Computed values

We ran DFT-HSE06 on VFeRuAl [P4/nmm] and found that its calculated band gap is 0.4 eV.